Simulation summary

formula; case; functional; remark; relaxation volume for q = +1, E_F at the VBM [Å3]; V_rel (q = +1, E_F = CBM) [Å3]; strain derivative of the defect formation energy, dE_f/dε, for biaxial tension in the (001) plane, q = +1, E_F at the VBM [meV/%]; strain sensitivity of the defect formation energy under [100] uniaxial tensile stress, signed minimum over orientations (q = +1, Fermi level at VBM) [meV/%]; strain coefficient of the formation energy (tension positive) for uniaxial loading along [100] with free lateral relaxation, most positive over orientations, charge +1, Fermi level at E_V [meV/%]
hexagonal gallium(III) nitride; defect pair of a calcium-on-gallium substitution and a germanium-on-gallium substitution, lowest-energy structure taken separately for each charge; HSEsol; not checked against measurements; 9.8; 15.6; -242; -83; -77